Computed values

Formula	Symmetry	Theory	Remark	Conduction-band effective mass [m₀]
Cd4ZnSeTe4	R3m	r2SCAN meta-GGA	-	0.10
InGaAl2Sb4	Cm	DFT-LDA	-	0.04
In2Ga2AlP5	Imm2	r²SCAN-L	-	0.13
Ca2In4S5O3	Cm	r²SCAN+D3(BJ)-ATM	-	0.29
Ra2YAsO6	Fm-3m	BEEF-vdW	doubtful	0.42
Sc2InAlN4	P2/m	mBJ	-	0.65
Li2BaO2	P-3m1	BEEF-vdW	-	0.79
Sr2ScSbO6	I4/m	TASK	-	0.56
Ba3Lu2Se6	I4/mmm	DFT (PBEsol)	-	0.81
Rb2TiCl4Br2	I4/mmm	r2SCAN meta-GGA	doubtful	2.42
Be4ZnS5	R3m	DFT (PBEsol)	-	0.38
MgSiPSb	I2_12_12_1	DFT (PBEsol)	-	0.21
Bi3AsSe3Te3	R3m	optPBE-vdW	-	0.10
NaMoIn2F6	Fm-3m	r2SCAN meta-GGA	-	0.45
Sn4Se7S	R3m	mBEEF	-	0.40
HfAuAl	F-43m	WC	-	0.31
KAsS2	P-3m1	DFT-LDA	-	0.20
BaCaH2N2	I4_1md	DFT-LDA	-	0.30
K4Se3S	P3m1	r2SCAN meta-GGA	-	0.55
Cs2SnCl4I2	I4/mmm	TM	-	0.39
MgTiRhAl	F-43m	r2SCAN meta-GGA	-	1.38
CuYTe2	I-42d	HISS	-	0.96
Al3P2N	P-4m2	r2SCAN meta-GGA	-	0.36
AgCuGa2S2Te2	C2	r2SCAN meta-GGA	-	0.12
KCaSb	P4/nmm	r2SCAN meta-GGA	-	0.70
Ga2AlPAs2	Imm2	r2SCAN meta-GGA	-	0.12
GaB4As4Sb	I-4	r2SCAN meta-GGA	-	0.30
GaB2AlN3As	Pm	SCAN	doubtful: the gap is so narrow that the bands may be inverted	0.28
CsAgO2	Pmmm	r2SCAN meta-GGA	-	0.88
Mg2AgAlSe4	I-42m	BEEF-vdW	-	0.18
Pb4CdSe2Te3	R3m	r²SCAN+rVV10	-	0.19
Al5As3Sb2	I-4m2	DFT-LDA	-	0.20